Calculated properties

Task: estimate the r²SCAN+D3(BJ) result for PtTe [R-3m] (-2.4% uniaxial strain along [1-100]).
Answer: density of states within about 0.2 eV of the Fermi energy 0.444 states/eV per atom, average Fermi velocity 8.227 10⁵ m/s, energy relative to the unstrained structure 3.617 meV/atom and applied uniaxial stress (σ > 0 for tension) -2.115 GPa

Task: estimate the LDA result for PbSi$_5$ [C2/m] (remark: doubtful: it includes the strain energy of another functional's geometry).
Answer: heat of formation 0.18 eV per atom